Within hybrid DFT (HSE06), SnPb5C4Ge2 [P1] is found to have a DOS within ~0.4 eV of E_F of 0.118 states/eV per atom and a ΔE_mix vs. Imm2 Pb3C2Ge and Imm2 Sn3C2Ge of 3.710 meV per atom.

TiCoS2 [P-31m] was studied in PBEsol+SOC, where its DOS within ~0.4 eV of E_F equals 0.960 states/eV per atom, its largest atomic spin magnetic moment equals 1.700 Bohr magnetons and its max. abs. orbital moment on a single atom equals 0.126 Bohr magnetons.

Within vdW-DF-cx, Nb6IrPt [Pm-3] is found to have a DOS within ~0.4 eV of E_F of 0.910 states/eV per atom.

Ga2BiSbSe8 [Cmmm] was studied in TASK, where its DOS within ~0.4 eV of E_F equals 0.608 states/eV per atom.

Ti2Al5Ag [Amm2] was studied in PBEsol+SOC, where its DOS within ~0.4 eV of E_F equals 0.562 states/eV per atom, its largest atomic spin magnetic moment equals 0.191 Bohr magnetons and its max. abs. orbital moment on a single atom equals 0.001 Bohr magnetons.

VSi5C6 [P3m1] was studied in DFT-PBEsol, where its DOS within ~0.4 eV of E_F equals 0.191 states/eV per atom, its spin polarisation near the Fermi level equals 12.42 %, its Voigt–Reuss–Hill shear modulus equals 143.3 GPa, its Young's modulus (Voigt–Reuss–Hill average) equals 352.3 GPa, its elastic tensor component C11 equals 459.0 GPa and its elastic tensor component C12 equals 119.6 GPa.

Within DFT-PBEsol, AlInGaBSb3As [Pm] is found to have a DOS within ~0.4 eV of E_F of 0.109 states/eV per atom, a highest Γ-point phonon frequency of the simulation cell of 516.8 1/cm and a ΔE_mix vs. Pm AlInGaBAs4 and Pm AlInGaBSb4 of 46.01 meV per atom.

TaVIr2O8 [Immm] (+1% biaxial strain in the (001) plane, other dimensions held) was studied in HISS, where its DOS within ~0.4 eV of E_F equals 0.101 states/eV per atom, its largest atomic spin magnetic moment equals 1.030 Bohr magnetons, its strain energy E_s equals 5.408 meV per atom and its half-trace of the in-plane stress tensor (compression negative) equals 7.961 GPa.

Nb6AlIn2C3 [Cm] was studied in DFT (LDA), where its DOS within ~0.4 eV of E_F equals 0.389 states/eV per atom.

Within DFT-PBEsol, In4N2PAs [Cm] is found to have a DOS within ~0.4 eV of E_F of 0.156 states/eV per atom.

Within BEEF-vdW, PtAu2Hg [Cmm2] is found to have a DOS within ~0.4 eV of E_F of 0.345 states/eV per atom.

Within DFT (r2SCAN), CaNiIn2 [Cmcm] is found to have a DOS within ~0.4 eV of E_F of 0.450 states/eV per atom.

Within hybrid DFT (HSE06), Ca3YLu2Ir6 [Cmmm] is found to have a DOS within ~0.4 eV of E_F of 0.309 states/eV per atom, a Voigt–Reuss–Hill shear modulus of 55.77 GPa, a Young's modulus (Voigt–Reuss–Hill average) of 143.4 GPa, a Hill-averaged Poisson ratio of 0.286, a longitudinal acoustic velocity (polycrystalline average) of 3.890 km/s and a transverse acoustic velocity v_T in polycrystalline form of 2.130 km/s.

Within rVV10, ZrClBr2 [Ama2] is found to have a DOS within ~0.4 eV of E_F of 0.700 states/eV per atom and a highest Γ-point phonon frequency of the simulation cell of 296.2 1/cm.

Ir2CuPtAl4 [C222] was studied in r2SCAN+SOC, where its DOS within ~0.4 eV of E_F equals 0.305 states/eV per atom and its ΔE_mix vs. Cmme IrCuAl2 and Cmme IrPtAl2 equals -28.58 meV per atom.

Sc4Au6LiCu [I4mm] was studied in SCAN, where its DOS within ~0.4 eV of E_F equals 0.334 states/eV per atom.